DFT results

orthorhombic MoPSb (space group #36), (100) plane strained biaxially by -0.8%
functional: DFT-PBEsol
calculated energy band gap: 0.00 eV

trigonal strontium niobium iron selenide (Sr$_3$NbFe$_2$Se$_9$) (space group #164)
functional: DFT-HSE06
calculated energy band gap: 0.00 eV

orthorhombic Rh-Ni compound RhNi$_3$ (space group #59)
functional: DFT (LDA)
calculated energy band gap: 0.00 eV

orthorhombic Ta-Cr-Mo compound Ta$_6$CrMo$_5$ (space group #71)
functional: DFT-HSE06
calculated energy band gap: 0.00 eV

Pb2SiS4 (space group Ama2)
functional: DFT-HSE06
calculated energy band gap: 2.54 eV

monoclinic ordered GeSe$_{0.6}$Te$_{0.4}$ (space group #12), P = 1.5 GPa
functional: DFT-HSE06
calculated energy band gap: 0.40 eV

rhombohedral Si$_3$Ge$_6$C (space group #160), +2% uniaxial deformation along [0001]
functional: GFN1-xTB (tight binding)
calculated energy band gap: 0.00 eV

orthorhombic ordered Mg$_{0.4}$Zn$_{0.6}$Te (space group #44)
functional: DFT-HSE06
calculated energy band gap: 2.49 eV

BaPtIrSi2 (space group I-4m2)
functional: SCAN
calculated energy band gap: 0.00 eV

LiNbO3-type ZnGeO3 (space group R3c), -2.4% biaxial strain in the (11-20) plane
functional: DFT-HSE06
calculated energy band gap: 3.98 eV

rhombohedral SbGaSe$_2$Te (space group #160), P = 4 GPa
functional: DFT (LDA)
calculated energy band gap: 0.00 eV

In7GaSe4S4 (space group P3m1), +3% biaxial strain in the (0001) plane, other dimensions held
functional: TM
calculated energy band gap: 0.50 eV

trigonal ordered Sc$_{0.5}$In$_{0.5}$N (space group #156)
functional: DFT-HSE06
calculated energy band gap: 1.79 eV

monoclinic Ru-Pt-Ni compound Ru$_3$Pt$_2$Ni (space group #12)
functional: DFT-HSE06
calculated energy band gap: 0.00 eV

MnCo2PtNi4 (space group P4/mmm)
functional: DFT (LDA)
calculated energy band gap: 0.00 eV

monoclinic hafnium gallium fluoride (HfGa$_2$F$_8$) (space group #12)
functional: DFT (LDA)
calculated energy band gap: 3.85 eV